NbGe(110) surface in P213 | DFT-PBEsol | surface energy 1.9 J/m2
ZnCu4Ni4 in I4/mmm | DFT (r2SCAN) | net moment 0.0 μB/atom
Nb5TiC5 in Cm | DFT-PBEsol | volume 12 Å³/atom
Zr4Ta2C5 in C2/m | DFT (r2SCAN) | volume 13 Å³/atom